{"compound": "m-hafnia", "system": "technetium-for-hafnium substitution, ground-state structure at each charge state q", "method": "HSE06", "remark": "the supercell may bias an open shell's anisotropy; not checked against measurements", "lowest principal value of the elastic dipole tensor for q = +1, E_F = E_VBM (positive = expansive) [eV]": -10.7, "P_2 (principal elastic dipole components ordered P_1 ≤ P_2 ≤ P_3, positive = expansive), q = +1, E_F = E_VBM [eV]": -7.8, "highest elastic dipole principal value for the defect with charge +1, Fermi level at the top of the valence band (expansion positive) [eV]": -5.5}
{"compound": "β-trisilicon tetranitride", "system": "Al_Si defect, in its lowest form at each charge", "method": "r2SCAN", "remark": "the supercell may bias an open shell's anisotropy; not checked against measurements", "lowest eigenvalue of the elastic dipole tensor in charge state 0 (positive for lattice expansion) [eV]": 5.5, "median of the three elastic dipole tensor eigenvalues for the defect with charge 0 (positive when the crystal tends to expand) [eV]": 7.1, "highest principal component of the elastic dipole tensor, P_max (charge state 0, positive for expansion of the host) [eV]": 9.9}
{"compound": "hexagonal lanthanum sesquioxide", "space_group": "P-3m1", "system": "Ni_La defect, in its lowest form at each charge", "method": "DD-r2SCAN", "remark": "the supercell may bias an open shell's anisotropy; not checked against measurements", "lowest principal value of the elastic dipole tensor for q = -1, E_F = E_VBM (positive = expansive) [eV]": -6.6, "P_2 (principal elastic dipole components ordered P_1 ≤ P_2 ≤ P_3, positive = expansive), q = -1, E_F = E_VBM [eV]": -5.0, "highest elastic dipole principal value for the defect with charge -1, Fermi level at the top of the valence band (expansion positive) [eV]": -0.2}
{"compound": "4H-carborundum", "space_group": "P63mc", "system": "O_i-B_C complex, in its lowest form at each charge", "method": "HSE06", "remark": "not checked against measurements", "lowest principal value of the elastic dipole tensor for q = -1, E_F = E_VBM (positive = expansive) [eV]": 12.7, "P_2 (principal elastic dipole components ordered P_1 ≤ P_2 ≤ P_3, positive = expansive), q = -1, E_F = E_VBM [eV]": 13.6, "highest elastic dipole principal value for the defect with charge -1, Fermi level at the top of the valence band (expansion positive) [eV]": 35.6}
{"compound": "zircon-type hafnium(IV) silicate", "system": "Sn_i defect, in the lowest form on its migration path", "method": "PBEsol", "remark": "a rival form or path lies close; not checked against measurements", "lowest principal value of the elastic dipole tensor for q = +4, E_F = E_VBM (positive = expansive) [eV]": 18.6, "P_2 (principal elastic dipole components ordered P_1 ≤ P_2 ≤ P_3, positive = expansive), q = +4, E_F = E_VBM [eV]": 27.8, "highest elastic dipole principal value for the defect with charge +4, Fermi level at the top of the valence band (expansion positive) [eV]": 34.8}
{"compound": "theta-Al2O3", "space_group": "C2/m", "system": "interstitial F, in the lowest form on its migration path", "method": "HSE06", "remark": "not checked against measurements", "lowest principal value of the elastic dipole tensor for q = -1, E_F = E_VBM (positive = expansive) [eV]": 8.4, "P_2 (principal elastic dipole components ordered P_1 ≤ P_2 ≤ P_3, positive = expansive), q = -1, E_F = E_VBM [eV]": 11.0, "highest elastic dipole principal value for the defect with charge -1, Fermi level at the top of the valence band (expansion positive) [eV]": 18.0}
{"compound": "InGaZnO4", "space_group": "P2/m", "system": "Zn on Ga's site next to Zn on Ga's site, with its cations ordered, in its lowest form at each charge", "method": "HSE06", "remark": "the supercell may bias an open shell's anisotropy; not checked against measurements", "lowest eigenvalue of the elastic dipole tensor in charge state 0 (positive for lattice expansion) [eV]": 7.4, "median of the three elastic dipole tensor eigenvalues for the defect with charge 0 (positive when the crystal tends to expand) [eV]": 8.0, "highest principal component of the elastic dipole tensor, P_max (charge state 0, positive for expansion of the host) [eV]": 9.3}
{"compound": "β-gallium sesquioxide", "system": "V_Ga-Ge_Ga complex, in its lowest form at each charge", "method": "DD-r2SCAN", "remark": "not checked against measurements", "lowest principal value of the elastic dipole tensor for q = -2, E_F = E_VBM (positive = expansive) [eV]": -13.7, "P_2 (principal elastic dipole components ordered P_1 ≤ P_2 ≤ P_3, positive = expansive), q = -2, E_F = E_VBM [eV]": 2.5, "highest elastic dipole principal value for the defect with charge -2, Fermi level at the top of the valence band (expansion positive) [eV]": 7.1}
{"compound": "Si2N2O", "space_group": "Cmc21", "system": "O on N's site next to a vacancy of N, in its lowest form at each charge", "method": "r2SCAN", "remark": "not checked against measurements", "lowest principal value of the elastic dipole tensor for q = -2, E_F = E_VBM (positive = expansive) [eV]": -11.3, "P_2 (principal elastic dipole components ordered P_1 ≤ P_2 ≤ P_3, positive = expansive), q = -2, E_F = E_VBM [eV]": 8.4, "highest elastic dipole principal value for the defect with charge -2, Fermi level at the top of the valence band (expansion positive) [eV]": 24.6}
{"compound": "Ru (elemental ruthenium)", "system": "V_Ru-Zr_Ru complex, in the lowest form on its migration path", "method": "RPBE", "remark": "a rival form or path lies close; the same calculation in PBEsol missed its lab check", "minimum principal component of the elastic dipole tensor (positive = expansive) [eV]": 1.0, "intermediate eigenvalue of the elastic dipole tensor (positive for lattice expansion) [eV]": 3.6, "elastic dipole tensor, max. principal value (> 0 for expansion) [eV]": 10.5}
{"compound": "Ge (germanium)", "system": "V_Ge defect, in its lowest form at each charge", "method": "r2SCAN", "remark": "the spin is unsure", "lowest principal value of the elastic dipole tensor for q = -2, E_F = E_VBM (positive = expansive) [eV]": -10.3, "P_2 (principal elastic dipole components ordered P_1 ≤ P_2 ≤ P_3, positive = expansive), q = -2, E_F = E_VBM [eV]": -10.3, "highest elastic dipole principal value for the defect with charge -2, Fermi level at the top of the valence band (expansion positive) [eV]": -3.5}
{"compound": "wurtzite GaN", "space_group": "P63mc", "system": "Pb on Ga's site, in its lowest form at each charge", "method": "r2SCAN", "remark": "not checked against measurements", "lowest principal value of the elastic dipole tensor for q = -1, E_F = E_VBM (positive = expansive) [eV]": 21.0, "P_2 (principal elastic dipole components ordered P_1 ≤ P_2 ≤ P_3, positive = expansive), q = -1, E_F = E_VBM [eV]": 21.0, "highest elastic dipole principal value for the defect with charge -1, Fermi level at the top of the valence band (expansion positive) [eV]": 27.4}
{"compound": "α-quartz silicon(IV) oxide", "space_group": "P3221", "system": "Hf_Si defect, in its lowest form at each charge", "method": "DD-r2SCAN", "remark": "not checked against measurements", "lowest eigenvalue of the elastic dipole tensor in charge state 0 (positive for lattice expansion) [eV]": 0.0, "median of the three elastic dipole tensor eigenvalues for the defect with charge 0 (positive when the crystal tends to expand) [eV]": 5.1, "highest principal component of the elastic dipole tensor, P_max (charge state 0, positive for expansion of the host) [eV]": 10.3}
{"compound": "bixbyite diindium trioxide", "system": "V_In-Si_In complex, in the lowest form on its migration path", "method": "r2SCAN", "remark": "a rival form or path lies close; not checked against measurements", "lowest principal value of the elastic dipole tensor for q = -2, E_F = E_VBM (positive = expansive) [eV]": -10.5, "P_2 (principal elastic dipole components ordered P_1 ≤ P_2 ≤ P_3, positive = expansive), q = -2, E_F = E_VBM [eV]": 0.0, "highest elastic dipole principal value for the defect with charge -2, Fermi level at the top of the valence band (expansion positive) [eV]": 10.9}
{"compound": "Si (elemental silicon)", "system": "Ga_Si-Ga_Si complex, in its lowest form at each charge", "method": "HSE06", "remark": "the pair may not be bound", "lowest principal value of the elastic dipole tensor for q = -2, E_F = E_VBM (positive = expansive) [eV]": 3.8, "P_2 (principal elastic dipole components ordered P_1 ≤ P_2 ≤ P_3, positive = expansive), q = -2, E_F = E_VBM [eV]": 4.1, "highest elastic dipole principal value for the defect with charge -2, Fermi level at the top of the valence band (expansion positive) [eV]": 4.1}
{"compound": "cubic yttrium sesquioxide", "system": "F_O-F_O complex, in its lowest form at each charge", "method": "HSE06", "remark": "the pair may not be bound; not checked against measurements", "lowest principal value of the elastic dipole tensor for q = +2, E_F = E_VBM (positive = expansive) [eV]": 1.5, "P_2 (principal elastic dipole components ordered P_1 ≤ P_2 ≤ P_3, positive = expansive), q = +2, E_F = E_VBM [eV]": 3.3, "highest elastic dipole principal value for the defect with charge +2, Fermi level at the top of the valence band (expansion positive) [eV]": 3.7}